First-principles data

Task: estimate the PET-OMat-S (machine-learned potential) result for orthorhombic GaMnZr$_{2}$Hf$_{3}$Sb$_{2}$ in Amm2 (remark: doubtful: the cell and its end members may not have kept one structure).
Answer: ΔE$_{mix}$ vs. P-62m Hf$_{3}$Zr$_{3}$GaSb$_{2}$ and P-62m Hf$_{3}$Mn$_{3}$GaSb$_{2}$ 36.52 meV atom⁻¹